DFT results

r2SCAN run on Mn7As2P2 (Amm2) finished: N(E) within ~0.4 eV of EF = 0.509 states/eV per atom, spin polarization near the Fermi level = -14.64 %, maximum atom-resolved spin moment = 4.019 Bohr magnetons, energy relative to the composition-weighted average of Mn7P4 and Mn7As4 in their P-6m2 forms = 41.96 meV atom⁻¹
WC run on Ag2IrF6 (P-31m), lead-for-silver substitution (Pb_Ag), 16.7% Pb substitution finished: N(E) within ~0.4 eV of EF = 0.664 states/eV per atom, spin polarization near the Fermi level = -30.69 %, total magnetic moment per cell = 1.997 Bohr magnetons, maximum atom-resolved spin moment = 0.437 Bohr magnetons
PBEsol run on EuMo6Se8 (R-3), neutral selenium vacancy defect (Vac_Se) (3-fold site), 30-atom supercell finished: N(E) within ~0.4 eV of EF = 0.869 states/eV per atom, spin polarization near the Fermi level = 45.82 %, total magnetic moment per cell = 13.23 Bohr magnetons, maximum atom-resolved spin moment = 6.747 Bohr magnetons
optB88-vdW run on Ti2W5C3N4 (P3m1) finished: N(E) within ~0.4 eV of EF = 0.381 states/eV per atom
r2SCAN run on Co7Cu2Ag (Amm2) finished: N(E) within ~0.4 eV of EF = 0.764 states/eV per atom, spin polarization near the Fermi level = -65.87 %, maximum atom-resolved spin moment = 1.913 Bohr magnetons, energy relative to the composition-weighted average of Co7Ag3 and Co7Cu3 in their Amm2 forms = 10.55 meV atom⁻¹
BEEF-vdW run on Cu2InSe2S (Cc) finished: N(E) within ~0.4 eV of EF = 0.493 states/eV per atom
r2SCAN run on Hf5Al11 (P4mm), neutral hydrogen interstitial (H_i), 32-atom supercell finished: N(E) within ~0.4 eV of EF = 0.324 states/eV per atom
SOGGA run on Ag2CuTiS4 (I-42m), neutral silver vacancy defect (Vac_Ag), 40-atom supercell (remark: doubtful: the average over energy may be far from the value at the Fermi level itself, and can even change the other way) finished: N(E) within ~0.4 eV of EF = 0.601 states/eV per atom
HSE12s run on Cu6BiO8 (Fm-3m) finished: N(E) within ~0.4 eV of EF = 0.473 states/eV per atom
r²SCAN+D3(BJ) run on TiSn2TaSe8 (C2/m), neutral selenium vacancy defect (Vac_Se) (site 1 of 4), 24-atom supercell finished: N(E) within ~0.4 eV of EF = 0.357 states/eV per atom
HSE03+SOC run on TiSi2 (P3212), lead-for-titanium substitution (Pb_Ti), 1 out of 9 finished: N(E) within ~0.4 eV of EF = 0.321 states/eV per atom
MN15-L run on MoVPt2Se8 (P2) (remark: doubtful) finished: N(E) within ~0.4 eV of EF = 0.326 states/eV per atom, spin polarization near the Fermi level = -14.51 %, maximum atom-resolved spin moment = 1.860 Bohr magnetons
r²SCAN+SOC run on YRhBi2 (P4/nmm) finished: N(E) within ~0.4 eV of EF = 0.660 states/eV per atom
BEEF-vdW run on BaIr2GaSn (P4/nmm) finished: N(E) within ~0.4 eV of EF = 0.476 states/eV per atom
AM05 run on L12 Pt3Ag (Pm-3m) finished: N(E) within ~0.4 eV of EF = 0.908 states/eV per atom
r2SCAN run on Y3Mg2Ga (C2/m) finished: N(E) within ~0.4 eV of EF = 0.772 states/eV per atom, shear modulus (VRH average) = 33.04 GPa, Young's modulus (Voigt–Reuss–Hill average) = 81.72 GPa, polycrystalline Poisson's ratio ν (Hill average) = 0.237, longitudinal acoustic velocity (polycrystalline average) = 4.800 km/s, isotropic aggregate VS = 2.819 km/s
r2SCAN run on CaRu2P2 (I4/mmm), strontium-for-calcium substitution (Sr_Ca), 1 out of 5 finished: N(E) within ~0.4 eV of EF = 0.286 states/eV per atom
optB86b-vdW run on TaRhCo4 (F-43m) finished: N(E) within ~0.4 eV of EF = 1.392 states/eV per atom, spin polarization near the Fermi level = -54.37 %, maximum atom-resolved spin moment = 1.350 Bohr magnetons
PBEsol run on Mg9Si5 (P63/m), Sn substituting for Mg (4-fold site), 1 in 18 finished: N(E) within ~0.4 eV of EF = 0.231 states/eV per atom
LDA run on MoCuAl2 (Cmmm), neutral Mo vacancy, 32-atom cell finished: N(E) within ~0.4 eV of EF = 0.370 states/eV per atom
r2SCAN run on La5Ru2Sn (Fmmm), yttrium-for-lanthanum substitution (Y_La) (4-fold site), 1 out of 20 finished: N(E) within ~0.4 eV of EF = 0.842 states/eV per atom
PBEsol run on Y4CNS2 (P-3m1), neutral S-on-N antisite, 32-atom cell finished: N(E) within ~0.4 eV of EF = 0.240 states/eV per atom
PBEsol run on RhCo3 (P63/mmc), iridium-for-cobalt substitution (Ir_Co), 1 out of 18 finished: N(E) within ~0.4 eV of EF = 1.214 states/eV per atom, spin polarization near the Fermi level = -7.66 %, total magnetic moment per cell = 30.81 Bohr magnetons, maximum atom-resolved spin moment = 1.724 Bohr magnetons
optB88-vdW run on ZrTaSe4 (P-3m1), bismuth-for-selenium substitution (Bi_Se) (next to 3 Ta), 1 out of 16 finished: N(E) within ~0.4 eV of EF = 0.391 states/eV per atom
PBEsol run on Ti4AuInC2 (P-6m2), Pb substituting for In, 1 in 4 finished: N(E) within ~0.4 eV of EF = 0.583 states/eV per atom
TASK run on SrMg6La5 (C2/m), neutral magnesium-on-lanthanum antisite defect (Mg_La) (site 3 of 3), 24-atom supercell finished: N(E) within ~0.4 eV of EF = 0.896 states/eV per atom
LDA run on TaHg3 (Pm-3m) finished: N(E) within ~0.4 eV of EF = 0.432 states/eV per atom
HSE06+D3(BJ) run on V2TaMoS8 (Pmm2), As substituting for S (site 4 of 4), 1 in 16 finished: N(E) within ~0.4 eV of EF = 0.144 states/eV per atom, spin polarization near the Fermi level = 36.98 %, total magnetic moment per cell = 2.998 Bohr magnetons, maximum atom-resolved spin moment = 1.261 Bohr magnetons
r²SCAN+SOC run on V4AuAlC2 (P-6m2), neutral Au-on-Al antisite, 32-atom cell finished: N(E) within ~0.4 eV of EF = 0.553 states/eV per atom
PBEsol run on TcSi (P213), neutral silicon vacancy defect (Vac_Si), 32-atom supercell finished: N(E) within ~0.4 eV of EF = 0.739 states/eV per atom
LDA run on Zr4Co7Ge6 (Im-3m), lead-for-germanium substitution (Pb_Ge), 1 out of 12 finished: N(E) within ~0.4 eV of EF = 0.596 states/eV per atom
AM05 run on ordered Hf0.5Zr0.25Ti0.25Te2, neutral hafnium vacancy defect (Vac_Hf) in a sheet, 36-atom supercell finished: N(E) within ~0.4 eV of EF = 0.409 states/eV per atom